Calculated properties

| Formula | Case | Method | Remark | Result |
|---|---|---|---|---|
| amorphous SiO$_{2}$ with a surface OH density of 4.1 nm⁻² | band of the Si-O stretch of O bonded to Hf and Si (the higher in wavenumber of 2 such; one mode per cell) at the reacting site before the step O-H* + (O)2Hf(C5H5)(NMe2)* → (O)3Hf(C5H5)* + HNMe2 (earlier: HfCp(NMe2)3 binds at O-H and loses NMe2 as HNMe2, then the grafted group loses NMe2 as HNMe2 to another O-H), simulation cell of 1.5 nm² | PBEsol | such values missed their lab check in r2SCAN+rVV10; one small patch, and a learned potential made the glass | harmonic frequency 1011 cm^-1 |
| amorphous InGaZnO$_{4}$ with a surface OH density of 6.9 nm⁻² | band of the Ga-O stretch of O bonded to Ga and Si (mixed with the Si-O stretch of O bonded to Ga and Si; one mode per cell) at the reacting site before the step O-H* + O-SiH3* → (O)2SiH2* + H2 (earlier: SiH3(NiPr2) binds at O-H and loses NiPr2 as HNiPr2), simulation cell of 1.2 nm² | rev-vdW-DF2 | such values missed their lab check in r2SCAN+rVV10; one small patch, and a learned potential made the glass | harmonic frequency 502 cm^-1 |
| (110)-oriented silicon with hydrogen surface termination outside the reaction site | band of the Si-H stretch of SiH bonded to three Si (2 modes per cell) beside the reacting site before the step SiH2Cl2(g) → SiH2Cl* + Cl* (at two bonded surface atoms (bare Si and bare Ge)), simulation cell of 1.3 nm² | PBEsol | - | intensity-weighted ⟨ν̃_harm⟩ 2081 cm^-1 |
| Ru(0001) with 0.25 ML of O in hcp hollows, (2×2) | band of the antisymmetric Pt-C stretch of CH3 bonded to Pt (mixed with the skeletal bend at CH bonded to two C and Pt; 3 modes per cell) at the reacting site after the step Pt(MeCp)Me3 → C9H15Pt* + H* (Pt(MeCp)Me3 dissociates at a C-H bond of the ring's methyl), simulation cell of 1.0 nm² | PBEsol | such values missed their lab check in r2SCAN+rVV10; the product may have lower forms | intensity-weighted ⟨ν̃_harm⟩ 512 cm^-1 |